Simulation summary

strontium magnesium oxide (SrMgO$_2$) (Pnma), holes; HSE06 with spin–orbit coupling; thermoelectric power (TEP) at 900 K with doping of 1e+18 per cubic centimetre: 829 μV/K; thermoelectric power (TEP) at 900 K with doping of 1e+19 per cubic centimetre: 631 μV/K; thermoelectric power (TEP) at 900 K with doping of 1e+20 per cubic centimetre: 432 μV/K; thermoelectric power (TEP) at 900 K with doping of 1e+21 per cubic centimetre: 235 μV/K